compound & symmetry & case & theory & mean distance to the nearest neighbour [Å] & distance between the film's outermost nuclei [Å] & shortest distance between two atoms [Å] \\
\hline
Zr2Ti3Ge4 & P21/c & (010) surface, 10.3 Å film & DFT (r2SCAN) & 2.608 & 9.084 & 2.533 \\